Calculated properties

cubic MgPdTe (space group F-43m), (110) facet
functional: r2SCAN
work function: 3.93 eV

monoclinic Ni3PdSn4 (space group P21/m), (011) facet, NM calculation
functional: r2SCAN
work function: 4.51 eV

hexagonal In3Ir2Sc3 (space group P-62m), (10-10) facet
functional: r2SCAN
work function: 3.92 eV

Y2AgTl (space group Fm-3m), (211) surface
functional: r2SCAN
work function: 3.39 eV

rhombohedral Fe2Mn3 (space group R-3m), (11-20) facet
functional: r2SCAN
work function: 3.84 eV

hexagonal BaIn2Pt3 (space group P6/mmm), (30-31) facet
functional: r2SCAN
work function: 3.43 eV

orthorhombic Al3La2Pd4 (space group Cmce), (150) facet
functional: PBEsol
work function: 3.42 eV

orthorhombic Ga3Tb2Zn2 (space group Cmcm), (010) facet
functional: r2SCAN
work function: 4.42 eV

orthorhombic Cr2Si6V (space group C222), (201) facet
functional: r2SCAN
work function: 4.44 eV

tetragonal Ir2Nb2Pr (space group I4/mmm), (001) facet
functional: PBEsol
work function: 3.12 eV

rhombohedral Al2Mg2Ni7Pr (space group R-3m), (11-26) facet, NM calculation
functional: r2SCAN
work function: 3.93 eV

tetragonal Pd8Se (space group I4/mmm), (110) facet
functional: r2SCAN
work function: 4.81 eV

orthorhombic NbSiW (space group Pnma), (001) facet
functional: r2SCAN
work function: 4.51 eV

hexagonal Nd3Sb5Ti (space group P63/mcm), (10-10) facet
functional: r2SCAN
work function: 3.52 eV

orthorhombic Se5Ta (space group Cmcm), (021) facet
functional: r2SCAN+D4
work function: 4.67 eV

YNi4Si (space group Cmmm), (041) surface, no spin
functional: r2SCAN
work function: 3.92 eV

Sc2TiPt3 (space group P4/mmm), (111) surface
functional: PBEsol
work function: 3.72 eV

Sc5SbTe5 (space group C2/m), (101) surface
functional: r2SCAN+rVV10
work function: 3.85 eV

cubic MoNb3 (space group Pm-3n), (321) facet
functional: r2SCAN
work function: 3.76 eV

Sr4Te3 (space group R-3m), (0001) surface
functional: r2SCAN+rVV10
work function: 3.48 eV

cubic AlOs (space group Pm-3m), (111) facet
functional: r2SCAN+rVV10
work function: 4.97 eV

hexagonal Bi2FeTb6 (space group P-62m), (10-10) facet
functional: r2SCAN
work function: 3.12 eV

orthorhombic AgLa3Sn3 (space group Cmcm), (001) facet
functional: r2SCAN
work function: 3.21 eV

NaMg4Pd5 (space group P4/mmm), (001) surface
functional: r2SCAN
work function: 2.07 eV

HfPd4In3 (space group I4/mmm), (100) surface
functional: r2SCAN
work function: 4.48 eV

hexagonal AlLu3Ni8 (space group P63/mmc), (0001) facet, NM calculation
functional: r2SCAN
work function: 3.29 eV

orthorhombic Al6Fe5 (space group Immm), (114) facet
functional: r2SCAN
work function: 4.34 eV

orthorhombic Ag7Cr8Hf8S32Zn (space group Fmm2), (110) facet
functional: r2SCAN
work function: 4.66 eV

orthorhombic RhScSi (space group Pnma), (101) facet
functional: r2SCAN
work function: 3.39 eV

hexagonal HfSc (space group P-6m2), (11-22) facet
functional: PBEsol
work function: 3.51 eV

WC-type VN (space group P-6m2), (11-22) surface
functional: PBEsol
work function: 3.38 eV
lab value: VN (Fm-3m): work function 2.75 eV (thermionic emission)

rhombohedral CrGeO2 (space group R-3m), (100) facet
functional: r2SCAN
work function: 4.04 eV